crystal; symmetry; theory; average distance from the Ge site to its first coordination shell [angstrom]
monoclinic SnGe2S4Te2; Cm, #8; r²SCAN+rVV10; 2.608